Calculated properties

Within r²SCAN+rVV10, the (110) surface plane of PbLa3I3 (space group I4132) (terminated by a half-occupied layer of La2I4 over PbLa3I3) is found to have a directionally averaged tensile surface stress of 0.1 N/m.
Within r²SCAN+rVV10, the (20-1) surface plane of La6Ir2Te3Se (space group C2/m) (terminated by a half-occupied layer of Te over Te and 3 La) is found to have a directionally averaged tensile surface stress of 0.1 N/m.
Within DFT-r2SCAN, the (10-11) surface of Sc2ZrO (space group P63/mmc) (ending in half a plane of O over Zr) is found to have a directionally averaged tensile surface stress of 0.8 N/m.
The (100) surface plane of Zr3Te (space group I-4) (terminated by Zr over Te) was studied in DFT-r2SCAN, where its directionally averaged tensile surface stress equals 0.4 N/m.
The (001) surface of SrAu3Al2 (space group Pnma) (ending in Au over Au and 2 Al) was studied in DFT-r2SCAN, where its directionally averaged tensile surface stress equals 0.6 N/m.
Within DFT-r2SCAN, the (110) surface of Cr2As (space group P4/nmm) (ending in half a plane of Cr over CrAs) is found to have a directionally averaged tensile surface stress of 0.7 N/m.
The (010) surface plane of bismuth orthotantalate (space group Pnc2) (terminated by O over O and BiTa) was studied in DFT-r2SCAN, where its directionally averaged tensile surface stress equals 1.9 N/m.
The (111) surface plane of VTc (space group Pm-3m) (terminated by a half-occupied layer of Tc over V) was studied in DFT-r2SCAN, where its directionally averaged tensile surface stress equals 2.1 N/m.
Within r²SCAN+U, the (011) surface of NiGa2O4 (space group Imma) (ending in half a plane of Ni2Ga over O) is found to have a directionally averaged tensile surface stress of -5.8 N/m.
The (001) surface plane of orthorhombic barium metaniobate (space group C2221) (terminated by a half-occupied layer of O over O) was studied in DFT-r2SCAN, where its directionally averaged tensile surface stress equals -1.1 N/m.
The (001) surface plane of LaNiGe2 (space group Cmcm) (terminated by LaNiGe2 over LaNiGe2) was studied in DFT-r2SCAN, where its directionally averaged tensile surface stress equals 2.3 N/m.
The (110) surface of antifluorite Li2Se (space group Fm-3m) (ending in Li2Se over Li2Se) was studied in DFT-r2SCAN, where its directionally averaged tensile surface stress equals 0.1 N/m.
Within r²SCAN+U+rVV10, the (010) surface plane of CoAuF6 (space group P-1) (terminated by F over F and F) is found to have a directionally averaged tensile surface stress of 0.0 N/m.
Within r²SCAN+U, the (01-1) surface of BaV2(P2O7)2 (space group P-1) (ending in O (out of VO) over V (out of VO) and O) is found to have a directionally averaged tensile surface stress of 0.7 N/m.
Within DFT-r2SCAN, the (010) surface plane of cementite-type tricobalt carbide (terminated by Co over CoC) is found to have a directionally averaged tensile surface stress of 1.2 N/m.
Within DFT-r2SCAN, the (101) surface plane of scheelite-type barium molybdate(VI) (space group I41/a) (terminated by Ba over O) is found to have a directionally averaged tensile surface stress of 0.1 N/m.
The (301) surface plane of Ti5N2 (space group C2/c) (terminated by Ti over Ti3N2) was studied in DFT-r2SCAN, where its directionally averaged tensile surface stress equals 1.1 N/m.
The (30-1) surface plane of Mg2Cd2TeSe3 (space group C2) (terminated by Mg2Cd2TeSe3 over Mg2Cd2TeSe3) was studied in r²SCAN+rVV10, where its directionally averaged tensile surface stress equals 0.2 N/m.
Within DFT-r2SCAN, the (110) surface plane of SrPdGa3 (space group Cmcm) (terminated by Pd over Sr) is found to have a directionally averaged tensile surface stress of 0.0 N/m.
Within DFT-r2SCAN, the (010) surface of Ca5As4P4 (space group C2/m) (ending in Ca over CaAs2) is found to have a directionally averaged tensile surface stress of 0.3 N/m.
Within DFT-r2SCAN, the (100) surface plane of ramsdellite titanium(IV) oxide (space group Pnma) (terminated by O over Ti) is found to have a directionally averaged tensile surface stress of 0.7 N/m.
Within DFT-r2SCAN, the (10-11) surface plane of Sr3Mg2Cu2P4 (space group P-3m1) (terminated by Cu over P, Sr, Mg and P) is found to have a directionally averaged tensile surface stress of 0.5 N/m.
Within DFT-r2SCAN, the (010) surface of Ca3Cu4Al2 (space group C2/m) (ending in Ca3Cu4Al2 over Ca3Cu4Al2) is found to have a directionally averaged tensile surface stress of 0.4 N/m.
The (103) surface plane of LuFe2Si2 (space group I4/mmm) (terminated by Fe over Si) was studied in DFT-r2SCAN, where its directionally averaged tensile surface stress equals 0.6 N/m.
Within DFT-r2SCAN, the (310) surface plane of bcc zirconium (terminated by Zr over Zr) is found to have a directionally averaged tensile surface stress of 0.7 N/m.
Within DFT-r2SCAN, the (101) surface of CaCo2As2 (space group I4/mmm) (ending in As over Co) is found to have a directionally averaged tensile surface stress of 0.5 N/m.
The (100) surface of Y6RhTe2 (space group Pnma) (ending in YTe over Y) was studied in r²SCAN+rVV10, where its directionally averaged tensile surface stress equals 0.1 N/m.
The (001) surface of alpha-PdBi2 (space group C2/m) (ending in Bi over Bi and Pd) was studied in DFT-r2SCAN, where its directionally averaged tensile surface stress equals 0.5 N/m.
The (001) surface of HfAu2 (space group I4/mmm) (ending in Au over Hf) was studied in DFT-r2SCAN, where its directionally averaged tensile surface stress equals 3.3 N/m.
Within DFT-r2SCAN, the (011) surface plane of Sc2SeS2 (space group Immm) (terminated by S over Sc) is found to have a directionally averaged tensile surface stress of 0.3 N/m.
The (011) surface plane of Y3SiS2 (space group Immm) (terminated by a half-occupied layer of Y over S, Y and Si) was studied in DFT-r2SCAN, where its directionally averaged tensile surface stress equals -0.2 N/m.
Within DFT-r2SCAN, the (100) surface plane of Na2NbO2(AsO4) (space group C2/c) (terminated by a half-occupied layer of Na over O) is found to have a directionally averaged tensile surface stress of 0.2 N/m.